| Crystal | Theory | Remark | Result |
|---|---|---|---|
| In(101) (I4/mmm) grown on BaAg₅(0001) (P6/mmm) | r2SCAN+rVV10 | - | ideal work of separation 1.59 J m⁻²; minimum atom–atom distance between film and substrate 2.91 angstrom; Φ(film) − Φ(substrate) -0.227 eV |
| Sm(0001) (P6₃/mmc) grown on GeTe(111) (Fm3̄m) | r2SCAN+rVV10 | this method failed a lab check: work of separation | ideal work of separation 2.28 J m⁻² |
| K₂HgO₂(110) (I4/mmm) grown on TiO₂(101) (I4₁/amd), coincidence cell 3 | r2SCAN+rVV10 | - | ideal work of separation 0.858 J m⁻²; minimum atom–atom distance between film and substrate 1.89 angstrom; dipole-induced potential shift at the interface -2.82 eV |
| HfSe₃(001) (P2₁/m) grown on Cs₂SnCl₆(110) (Fm3̄m) | r2SCAN+rVV10 | - | ideal work of separation 0.184 J m⁻²; minimum atom–atom distance between film and substrate 3.48 angstrom; dipole-induced potential shift at the interface -0.0333 eV |
| Zr₃Te(110) (I4̄) grown on AlAs(110) (F4̄3m) | r2SCAN+rVV10 | this method failed a lab check: work of separation | ideal work of separation 3.06 J m⁻² |
| Xe(100) (Fm3̄m) grown on Ba₂ZnAs₂(010) (Ibam) | r2SCAN+rVV10 | - | ideal work of separation 0.159 J m⁻²; minimum atom–atom distance between film and substrate 3.82 angstrom; dipole-induced potential shift at the interface -0.300 eV |
| I4/mmm HfH2(101) on Im-3m Ra(110) | r2SCAN+rVV10 | - | ideal work of separation 1.02 J m⁻²; minimum atom–atom distance between film and substrate 2.74 angstrom; Φ(film) − Φ(substrate) 1.41 eV |
| P6222 NbGe2(0001) on Fm-3m Cu(100), fit 3 | r2SCAN+rVV10 | - | ideal work of separation 3.19 J m⁻²; minimum atom–atom distance between film and substrate 2.43 angstrom; Φ(film) − Φ(substrate) -0.196 eV |
| MgBr₂(0001) (P3̄m1) grown on GaAs(111)B (F4̄3m) | r2SCAN+rVV10 | - | ideal work of separation 0.199 J m⁻²; minimum atom–atom distance between film and substrate 2.78 angstrom; dipole-induced potential shift at the interface -0.827 eV |
| BP(110) (F4̄3m) grown on SrNb₂O₆(010) (P2₁/c) | r2SCAN+rVV10 | - | ideal work of separation 1.04 J m⁻²; minimum atom–atom distance between film and substrate 1.41 angstrom; dipole-induced potential shift at the interface 1.62 eV |
| TiSb₂(112) (I4/mcm) grown on Nb₂O₅(100) (C2/c) | r2SCAN+rVV10 | this method failed a lab check: work of separation | ideal work of separation 1.02 J m⁻² |
| Mg₂SiO₄(101) (Pnma) grown on Ge(100) (Fd3̄m) | r2SCAN+rVV10 | - | ideal work of separation 1.17 J m⁻²; minimum atom–atom distance between film and substrate 1.86 angstrom; dipole-induced potential shift at the interface -1.48 eV |
| LaRhO₃(110) (Pnma) grown on MoSe₂(0001) (P6₃/mmc) | r2SCAN+rVV10 | - | ideal work of separation 0.717 J m⁻²; minimum atom–atom distance between film and substrate 2.45 angstrom; dipole-induced potential shift at the interface -0.346 eV |
| GdGaO₃(100) (Pnma) grown on BaZrO₃(110) (Pm3̄m) | r2SCAN+rVV10 | - | ideal work of separation 1.80 J m⁻²; minimum atom–atom distance between film and substrate 1.90 angstrom; dipole-induced potential shift at the interface 0.346 eV |
| TaN-terminated Ta₂N(1̄21̄1) with a Mg(0001) overlayer | r2SCAN+rVV10 | - | ideal work of separation 2.49 J m⁻²; work of adhesion W_ad (at most 2γ_metal) 1.33 J m⁻²; wetting angle θ 0 °; metal–substrate distance 2.21 angstrom |
| Lu₂Ti₂O₇(110) (Fd3̄m) grown on BaSnO₃(110) (Pm3̄m) | r2SCAN+rVV10 | - | ideal work of separation 1.65 J m⁻²; minimum atom–atom distance between film and substrate 1.80 angstrom; dipole-induced potential shift at the interface -0.753 eV |
| Si₃N₄(101̄0) (P31c) grown on Si₃Ge(112) (P4̄m2) [diamond structure (110)] | r2SCAN+rVV10 | - | ideal work of separation 2.61 J m⁻²; minimum atom–atom distance between film and substrate 1.72 angstrom; dipole-induced potential shift at the interface -0.435 eV |
| Ta(110) on HfN(110) (rock salt structure) | r2SCAN+rVV10 | - | ideal work of separation 3.90 J m⁻²; work of adhesion W_ad (at most 2γ_metal) 3.90 J m⁻²; wetting angle θ 68.7 °; metal–substrate distance 2.16 angstrom |
| P42/mnm TaO2(100) on Pnma InSbS3(001) | r2SCAN+rVV10 | this method failed a lab check: work of separation | ideal work of separation 0.518 J m⁻² |
| SrCuAs(101̄0) (P6₃/mmc) grown on InGaP₂(100) (P4̄m2) [zincblende (110)] | r2SCAN+rVV10 | - | ideal work of separation 0.769 J m⁻²; minimum atom–atom distance between film and substrate 2.21 angstrom; dipole-induced potential shift at the interface -1.14 eV |
| Mn₂Au(001) (I4/mmm) grown on WC(101̄0) (P6̄m2) | r2SCAN+rVV10 | - | ideal work of separation 3.78 J m⁻²; minimum atom–atom distance between film and substrate 1.87 angstrom; Φ(film) − Φ(substrate) -1.60 eV |
| NbN(100) (Fm3̄m) grown on TaB₂(0001) (P6/mmm), coincidence cell 3 | r2SCAN+rVV10 | - | ideal work of separation 3.47 J m⁻²; minimum atom–atom distance between film and substrate 2.14 angstrom; Φ(film) − Φ(substrate) -1.72 eV |
| InSe(0001) (R3m) grown on BeTe(111)B (F4̄3m) | r2SCAN+rVV10 | - | ideal work of separation 0.432 J m⁻²; minimum atom–atom distance between film and substrate 2.26 angstrom; dipole-induced potential shift at the interface -1.01 eV |
| Ta(110) (Im3̄m) grown on BaO(100) (Fm3̄m) | r2SCAN+rVV10 | this method failed a lab check: work of separation | ideal work of separation 1.69 J m⁻² |
| Fm-3m Cu(100) on Cmcm InPO4(010) | r2SCAN+rVV10 | this method failed a lab check: work of separation | ideal work of separation 1.23 J m⁻² |
| P4/nmm AgLaOS(102) on P4/nmm LaSF(001) | r2SCAN+rVV10 | - | ideal work of separation 1.24 J m⁻²; minimum atom–atom distance between film and substrate 2.32 angstrom; dipole-induced potential shift at the interface -0.864 eV |
| Cu(100) (Fm3̄m) grown on BaTiO₃(100) (P4mm) | r2SCAN+rVV10 | this method failed a lab check: work of separation | ideal work of separation 1.40 J m⁻² |
| Sn(100) (I4₁/amd) grown on Pd₂B(101) (Pnnm), coincidence cell 3 | r2SCAN+rVV10 | - | ideal work of separation 2.14 J m⁻²; minimum atom–atom distance between film and substrate 2.62 angstrom; Φ(film) − Φ(substrate) -1.08 eV |
| ThGe(100) (Fm3̄m) grown on TiO₂(100) (P4₂/mnm) | r2SCAN+rVV10 | this method failed a lab check: work of separation | ideal work of separation 1.07 J m⁻² |
| Ti₂N(101) with an Ag(001) overlayer | r2SCAN+rVV10 | - | ideal work of separation 2.41 J m⁻²; work of adhesion W_ad (at most 2γ_metal) 2.41 J m⁻²; wetting angle θ 30.3 °; metal–substrate distance 2.05 angstrom |
| ZnF₂(100) (P4₂/mnm) grown on CuBSe₂(101) (I4̄2d) | r2SCAN+rVV10 | - | ideal work of separation 0.434 J m⁻²; minimum atom–atom distance between film and substrate 2.04 angstrom; dipole-induced potential shift at the interface 0.800 eV |
| N-terminated Ti₃AlN(001) with a Nb(110) overlayer | r2SCAN+rVV10 | - | ideal work of separation 3.54 J m⁻²; work of adhesion W_ad (at most 2γ_metal) 3.54 J m⁻²; wetting angle θ 64.7 °; metal–substrate distance 2.13 angstrom |